Calculated properties

formula, space group, theory, 5d orbital population per La atom (occupied states), 4f orbital population per La atom (occupied states), band center ε_4f − E_F of occupied La states [eV], 4s orbital population per As atom (occupied states), band center ε_4s − E_F of occupied As states [eV], 4p orbital population per As atom (occupied states)
La6As3P2S, C2/m, r2SCAN+rVV10, 1.9, 0.2, -2.00, 1.5, -10.20, 3.8